{"formula": "CoNiCu", "sg": "Imm2", "case": "+3% biaxial strain in the (100) plane, other dimensions held", "xc": "GGA-PBEsol", "calculated band gap [eV]": 0.00}
{"formula": "rhombohedral AlScO3", "sg": "R3m", "xc": "GGA-PBEsol", "calculated band gap [eV]": 4.04}
{"formula": "InGa2AlO6", "sg": "R3", "xc": "r²SCAN", "calculated band gap [eV]": 3.35}
{"formula": "monoclinic Sn2Ge3Si7", "sg": "Cm", "case": "+3% uniaxial deformation along [001]", "xc": "GGA-PBEsol", "calculated band gap [eV]": 0.00}